- Cl at an interstitial site in amorphous InGaZnO4 formed by cooling at 270 K/ps, where the charge -1 state is a chloride ion with Cl bound to one Zn at 2.36 Å and one In at 2.70 Å, Fermi energy at the conduction band edge, relative to half a Cl2 molecule: HISS (remark: a learned potential made the glass; not checked against measurements; one site in one model; includes a lasting rearrangement of the glass) energy of formation for charge state -1 -1.28 eV